Q: What does PBE give for a freestanding sheet of MoTaS<sub>4</sub>?
A: The DOS near E<sub>F</sub> (about ±0.2 eV) is 0.445 states/eV per atom.

Task: estimate the PBEsol result for MnFePtNi5 [P4/mmm] (-0.5% biaxial strain in the (100) plane).
Answer: net magnetization 1.22 Bohr magnetons per atom

Task: estimate the PBEsol result for Ge<sub>2</sub>Si [Imm2, orthorhombic] (at a pressure of 8 GPa) (remark: without LO-TO splitting).
Answer: top zone-centre optical mode 442 cm-1

Q: What does PET-OMAD-S (machine-learned potential) give for NaLaSn<sub>2</sub>O<sub>6</sub> [P4/mmm, tetragonal] (at a pressure of 12 GPa)?
A: The mean atomic volume is 12.4 Å³/atom.

Task: estimate the PBE result for InAlSbAs [R3m].
Answer: N(E<sub>F</sub>) 0.032 states/eV per atom

Q: What does HSE06@PBE give for Li<sub>2</sub>CaSiO<sub>4</sub> [I-42m, tetragonal]?
A: The theoretical band gap is 7.25 eV.

Task: estimate the PBEsol result for In<sub>2</sub>AlAs<sub>3</sub> [P3m1, trigonal] (uniaxially strained by -3% along [1-100]).
Answer: mean atomic volume 25.9 Å³/atom

Q: What does rVV10 give for Ni4SiGe [P-6m2] (on the lattice of Pd4SiGe)?
A: The DOS near E<sub>F</sub> (about ±0.2 eV) is 0.797 states/eV per atom.